Computed values

DFT-PBEsol gives Ca2IrZnO6 in C2/m, monoclinic a theoretical energy gap of 0.00 eV.
DFT-PBEsol gives a sheet of Sn2SSe (+2.25% biaxial strain in its plane) a direction-averaged hole mass mh (harmonic mean) of 0.205 m₀, an E_strain of 7.799 meV/atom and a mean normal membrane stress (tension positive) of 1.213 N/m.
PET-OMat-S (machine-learned potential) predicts that SrAgTeCl in P4/nmm, tetragonal has a bulk modulus B0 of 35 GPa.
DFT-r2SCAN gives TlPbI3 in Cmcm (+3.6% biaxial strain in the (001) plane) a CBM effective mass of 0.42 m₀.